{"formula": "low-density amorphous InGaZnO4 (5.53 g/cm³)", "case": "O atom (bonded to 1 In, 1 Ga and 2 Zn; 3.74 Å from the defect) at interstitial H (charge -1; as a hydroxyl; nearest metals Ga at 2.4 Å, Zn at 2.5 Å, Ga at 2.7 Å, In at 2.9 Å and Zn at 3.0 Å)", "xc": "LAK on r²SCAN geometries", "remark": "such values missed their lab check; a learned potential made the glass; metals trap two of the electrons, and in HSE06 such forms are almost never as stable as charge +1; includes a lasting rearrangement of the glass", "oxygen-17 quadrupolar coupling C_Q [MHz]": -1.63}